crystal & symmetry & functional & cell volume per atom [Å^3/atom] \\
\hline
TlYI4 & P2/c & r2SCAN & 46.8 \\
MnCuTlS2 & I-4m2 & r2SCAN & 20.6 \\
LaThAs2S2 & P4mm & PBE & 23.1 \\
ZrVCo & Pnma & PBEsol & 15.1 \\
MoK2Cl4 & P4/mmm & r2SCAN & 29.2 \\
LiNa2As & Cmcm & PBE & 23.1 \\
Al2ZnLi2S5 & P21 & r²SCANh & 19.7 \\
AlGdI & P-3m1 & r²SCAN+rVV10 & 30.4 \\